First-principles data

crystal & case & method & remark & result \\
\hline
the aqueous cleavage of the Ge-O bond of Ge(OH)3-OGe(OH)3 (a cluster model of GeO2) by H3PO4 & 6 further explicit waters, etchant at 1 mol/L, associative path & PBE0-D3(BJ)/SMD//B3LYP-D4 & this method missed its lab check; the change with temperature is unreliable; B3LYP-D4 and ωB97M-V disagree, so the saddle may be misplaced & log10 k (Eyring, per bond, k in s⁻¹, 80 °C, 1 M etchant) 5.2; log10 k (Eyring, per bond, k in s⁻¹, 160 °C, 1 M etchant) 4.2 \\
reaction of HBr with MoO$_2$(OH)–OMoO$_2$OH (model compound for MoO$_3$) that cleaves the Mo–O linkage in aqueous solution & 3 additional explicit water molecules, 1 M preassociated etchant, incoming ligand binds to the metal first & LC-ωPBE-D3(BJ)/SMD//B3LYP-D4 & this method missed its lab check; the change with temperature is unreliable; the vibrations don't confirm a saddle; the metal has fewer neighbors than in many solids, so may react far more easily than its film; the metal may hold too few waters; ωB97M-V's barriers on metals are below measured ones; forms with a further bridge, which can be much lower, were left out & log10 of the per-bond transition state theory rate in s⁻¹ at 80 °C with 1 M preformed etchant complex 5.5 \\